## K2SnTeO6 [R3]
r2SCAN results
remark: without LO-TO splitting
highest-frequency Γ mode without LO–TO splitting: 673 cm-1